r²SCAN run on Al at the Σ7 (111) twist grain boundary in fcc Cu, GB solute coverage = 0.86 atoms nm⁻² (remark: this method missed its lab check) finished: minimum segregation energy over all sites, relative to the most stable bulk Cu site (negative if bound) = -0.08 eV